crystal & space group & system & method & remark & result \\
\hline
SnGe2Si3C2 & Pm & - & DFT (PBEsol) & - & mean atomic volume 16.9 Å^3/atom \\
Sn2Pb2SeTe3 & C2/m, no. 12 & (100) facet, 14.5 Å film & BEEF-vdW & - & theoretical direct band gap 0.850 eV \\
Ca2Ta2O7 & C2/m & Mo substituting for Ta, 1 in 6 & HSE06 hybrid DFT & doubtful: two programs disagree under PBEsol & maximum atom-resolved spin moment 0.518 μB \\
magnesium cyanamide & R-3m, no. 166 & Sb substituting for C (Sb_C), 1 in 8 & DFT-LDA & - & total spin moment ms of the cell 1 μB; maximum atom-resolved spin moment 0.346 μB \\